Crystal & Space group & System & Theory & Shortest distance between the two As atoms [Å] \\
\hline
V$_{2}$Sr$_{3}$AsO$_{7}$ & Cm & far pair & r²SCAN & 6.239 \\
ordered In$_{7.5}$Ga$_{4.5}$Te$_{6}$Se$_{5}$As & Cm & far pair & r²SCAN+D3(BJ) & 8.553 \\